Task: estimate the rev-vdW-DF2 result for As substituting for one Ta atom at a depth of 3.3 Å in Si-terminated TaSi2(10-12) (remark: metastable, as a structure with a displaced host atom lies lower).
Answer: As z-coordinate relative to the top atoms of the clean slab (positive towards vacuum) -3.16 Å, deviation of the arsenic atom from the regular lattice position 0.70 Å, r(As–nearest Si) 2.49 Å, r(As–nearest Ta) 2.81 Å, Bader net atomic charge Q(As) -0.54 e and greatest distance moved by a host atom 0.35 Å

Task: estimate the rev-vdW-DF2 result for As in place of one Ti atom 2.2 Å below the TiN(100) surface.
Answer: As z-coordinate relative to the top atoms of the clean slab (positive towards vacuum) -2.07 Å, deviation of the arsenic atom from the regular lattice position 0.13 Å, r(As–nearest N) 2.04 Å, Bader net atomic charge Q(As) 1.45 e and greatest distance moved by a host atom 0.08 Å

Task: estimate the rev-vdW-DF2 result for a single As_Si defect 0.5 Å beneath the Si-terminated t-MoSi2(112) surface.
Answer: As z-coordinate relative to the top atoms of the clean slab (positive towards vacuum) -0.31 Å, deviation of the arsenic atom from the regular lattice position 0.16 Å, r(As–nearest Si) 2.60 Å, r(As–nearest Mo) 2.67 Å, Bader net atomic charge Q(As) -0.45 e and greatest distance moved by a host atom 0.50 Å

Q: What does rev-vdW-DF2 give for one arsenic atom incorporated in delta-phase Ni2Si at the nickel lattice site 4.4 Å below the (100) surface terminated by nickel (c > a > b cell setting)?
A: The As z-coordinate relative to the top atoms of the clean slab (positive towards vacuum) is -4.20 Å, the deviation of the arsenic atom from the regular lattice position is 0.31 Å, the r(As–nearest Ni) is 2.39 Å, the r(As–nearest Si) is 2.60 Å, the Bader net atomic charge Q(As) is -0.13 e and the greatest distance moved by a host atom is 0.40 Å.

Task: estimate the rev-vdW-DF2 result for As in place of one Al atom in the top plane of the Al-terminated θ-CuAl2(001) surface.
Answer: As z-coordinate relative to the top atoms of the clean slab (positive towards vacuum) 0.35 Å, deviation of the arsenic atom from the regular lattice position 0.50 Å, r(As–nearest Cu) 2.53 Å, r(As–nearest Al) 2.65 Å, Bader net atomic charge Q(As) -0.76 e and greatest distance moved by a host atom 0.41 Å

Task: estimate the rev-vdW-DF2 result for the Si-terminated C54 TiSi2(111) slab with As substituted at one Si site 4.4 Å below the surface (axis convention a < b < c) (remark: the clean surface is partly reconstructed).
Answer: As z-coordinate relative to the top atoms of the clean slab (positive towards vacuum) -4.37 Å, deviation of the arsenic atom from the regular lattice position 0.03 Å, r(As–nearest Ti) 2.54 Å, r(As–nearest Si) 2.54 Å, Bader net atomic charge Q(As) -0.85 e and greatest distance moved by a host atom 0.12 Å

Q: What does rev-vdW-DF2 give for As substituting for one Ir atom at a depth of 3.5 Å in Si-terminated IrSi(011) (c > a > b cell setting) (remark: a whole plane shifted sideways, so it may depend on the slab's size)?
A: The As z-coordinate relative to the top atoms of the clean slab (positive towards vacuum) is -3.31 Å, the deviation of the arsenic atom from the regular lattice position is 0.38 Å, the r(As–nearest Si) is 2.52 Å, the r(As–nearest Ir) is 2.55 Å, the Bader net atomic charge Q(As) is -0.03 e and the greatest distance moved by a host atom is 0.51 Å.

Q: What does rev-vdW-DF2 give for arsenic incorporated at one Si lattice site 4.5 Å beneath the CoSi2(111) surface (Si-terminated)?
A: The As z-coordinate relative to the top atoms of the clean slab (positive towards vacuum) is -4.53 Å, the deviation of the arsenic atom from the regular lattice position is 0.01 Å, the r(As–nearest Co) is 2.32 Å, the r(As–nearest Si) is 2.73 Å, the Bader net atomic charge Q(As) is -0.12 e and the greatest distance moved by a host atom is 0.08 Å.